{"formula": "gas-phase reaction Mo(C6H6)(CO)3 → Mo(C6H6)(CO)2 + CO", "xc": "a collision-limit estimate on ωB97M-V//PBE0-D3(BJ)", "remark": "not checked against measurements", "log10 of the upper-bound first-order rate constant (s⁻¹) in the high-pressure limit at 200 °C": -3.9, "log10 of the upper-bound first-order rate constant (s⁻¹) in the high-pressure limit at 300 °C": 0.0, "log10 of the upper-bound first-order rate constant (s⁻¹) in the high-pressure limit at 400 °C": 2.7}
{"formula": "the gas-phase reaction TeMeI → TeMe + I", "xc": "a collision-limit estimate on CCSD(T)//PBE0-D3(BJ)", "remark": "not checked against measurements; spin-orbit coupling is treated only roughly", "log10 of the upper-bound first-order rate constant (s⁻¹) in the high-pressure limit at 200 °C": -2.4, "log10 of the upper-bound first-order rate constant (s⁻¹) in the high-pressure limit at 300 °C": 0.7, "log10 of the upper-bound first-order rate constant (s⁻¹) in the high-pressure limit at 400 °C": 2.9}
{"formula": "gas-phase reaction AlH3(NMe3) → AlH3 + NMe3", "xc": "a collision-limit estimate on ωB97M(2)//PBE0-D3(BJ)", "remark": "not checked against measurements", "log10 of the upper-bound first-order rate constant (s⁻¹) in the high-pressure limit at 200 °C": 2.7, "log10 of the upper-bound first-order rate constant (s⁻¹) in the high-pressure limit at 300 °C": 5.3, "log10 of the upper-bound first-order rate constant (s⁻¹) in the high-pressure limit at 400 °C": 7.0}
{"formula": "gas-phase reaction [Ba(NMe2)2]2 → 2 Ba(NMe2)2", "xc": "a collision-limit estimate on r2SCAN-D4//PBE0-D3(BJ)", "remark": "not checked against measurements", "log10 of the upper-bound first-order rate constant (s⁻¹) in the high-pressure limit at 200 °C": -3.5, "log10 of the upper-bound first-order rate constant (s⁻¹) in the high-pressure limit at 300 °C": 0.4, "log10 of the upper-bound first-order rate constant (s⁻¹) in the high-pressure limit at 400 °C": 3.2}